First-principles data

Q: What does DFT (PBEsol) give for Ca2MnO3 (space group Immm)?
A: The enthalpy of formation is -2.52 eV/atom.

Q: What does hybrid DFT (HSE06) give for Zn2AuSc (space group Fm-3m, no. 225)?
A: The N(E) within ~0.2 eV of EF is 0.242 states/eV per atom and the average electron speed at the Fermi level is 7.901 10⁵ m/s.

Task: estimate the DFT (r2SCAN) result for Fe2CrCSn (space group P4/mmm, no. 123) (+1.5% strain applied along the [001] axis).
Answer: N(E) within ~0.2 eV of EF 0.670 states/eV per atom, spin polarisation of the electronic states near the Fermi level -15.58 %, largest local magnetic moment (spin contribution) 2.346 μB, strain energy 2.220 meV atom⁻¹ and uniaxial stress σ (positive in tension) 3.395 GPa

Q: What does DFT (r2SCAN) give for SnBaF6 (space group R-3m, no. 166) (with the lattice vectors of BaIrF6)?
A: The nearest-neighbor distance averaged over all atoms is 2.068 Å and the average nearest-neighbor distance at the 6-coordinate Sn site is 1.967 Å.

Q: What does DFT (PBEsol) give for WTa3N4 (space group P-6m2, no. 187)?
A: The θD^el is 578.1 K.

Task: estimate the PET-OMAD-S (machine-learned potential) result for Al7As2Sb5 (space group R3m) (remark: without LO-TO splitting).
Answer: highest Γ-point phonon frequency 351 cm-1

Task: estimate the DFT (LDA) result for PdNi2S4 (space group Cmmm, no. 65) (at 6 GPa).
Answer: N(E) within ~0.2 eV of EF 0.572 states/eV per atom

Q: What does PET-OMat-S (machine-learned potential) give for SnMgN2 (space group R3m, no. 160)?
A: The mean atomic volume is 14.5 Å3/atom.

Q: What does DFT (PBEsol) give for Ni2MgP2 (space group I4/mmm, no. 139)?
A: The wavenumber of the lowest-lying optical phonon at the Brillouin zone centre (negative if imaginary) is 131.7 cm-1, the phonon-limited in-plane resistivity ρab at 300 K is 19.66 uOhm cm, the ρph(300 K) along c is 10.75 uOhm cm, the λep is 0.337 and the electron mean free path at 300 K is 7.959 nm.

Task: estimate the HSE06+D3(BJ) result for Bi3SbSeTe5 (space group Cm, no. 8).
Answer: computed energy band gap 0.59 eV

Q: What does DFT (PBEsol) give for HgCu2SiS4 (space group Pc, no. 7) (strained +1.5% in shear between [001] and [010])?
A: The computed minimum direct band gap is 0.685 eV.

Q: What does DFT (PBEsol) give for Ge2Si (space group I4_1/amd, no. 141) ((110) biaxial strain, ε = +2%)?
A: The strain energy is 7.339 meV atom⁻¹ and the average of the two in-plane principal stresses (tension taken as positive) is 2.652 GPa.

Task: estimate the DFT (PBEsol) result for SnCu2BeTe4 (space group I-4, no. 82) (remark: without LO-TO splitting).
Answer: highest Γ-point phonon frequency 440 cm-1

Task: estimate the hybrid DFT (HSE06) result for ZrTi2B6 (space group R-3m) (on the lattice of Ti2GaB6).
Answer: wavenumber of the lowest-lying optical phonon at the Brillouin zone centre (negative if imaginary) 307.6 cm-1

Q: What does HISS give for CuZrHf2N (space group P4/mmm, no. 123) (with the lattice vectors of Hf2ZrAgN)?
A: The computed energy band gap is 0.00 eV.

Q: What does r2SCAN+D3(BJ) give for BiScO2I2 (space group P4mm, no. 99) (with the lattice vectors of YBiO2I2)?
A: The wavenumber of the lowest-lying optical phonon at the Brillouin zone centre (negative if imaginary) is -31.75 cm-1.